Simulation summary

- the gas-phase dissociative ionization e⁻ + Si(vinyl)Cl → SiCl⁺ + C2H3 + 2 e⁻: r2SCAN-D4//ωB97X-D3(BJ) (remark: not checked against measurements) thermochemical threshold energy at 0 K 10.84 eV
- GaN (P63mc), ordered alloy with Sc on 1 of 6 Ga sites, wurtzite structure, neutral Ga5ScN6 cell of symmetry P31m, in tension along [0001], other stresses relaxed: r2SCAN meta-GGA transverse strain (along [2-1-10], at 13.9% tensile strain) -2.1 %, transverse strain (along [2-1-10], at 14.5% tensile strain) -2.1 %, transverse strain (along [2-1-10], at 15% tensile strain) -2.1 %, transverse strain (along [2-1-10], at 15.3% tensile strain) -2.1 %, transverse strain (along [2-1-10], at 15.6% tensile strain) -2.1 %, transverse strain (along [2-1-10], at 16.2% tensile strain) -1.9 %
- α-cristobalite SiO2(101) with a single-silanol density of 4.9 nm⁻², reaction O-H* + SiH3(NMe2) → O-SiH3* + HNMe2 (first ligand exchange), simulation cell of area 1.63 nm²: HSE06-D3(BJ)//r2SCAN+rVV10 with a CCSD(T) cluster correction (remark: not checked against measurements) adsorption energy before reaction (negative if bound) -0.73 eV, reaction energy (from the separated reactants to the separated products) -0.71 eV, reaction energy (from the separated reactants to the adsorbed products, before desorption) -1.44 eV, desorption energy of the gaseous product 0.72 eV
- the reaction NHNH* → 2 NH* on Rh(211): r2SCAN+rVV10//rev-vdW-DF2 (remark: the same calculation in rev-vdW-DF2 missed its lab check; the slab's lower magnetic state isn't used) activation barrier from the adsorbed reactant 0.83 eV, energy of the transition state relative to the gas-phase reactant -2.19 eV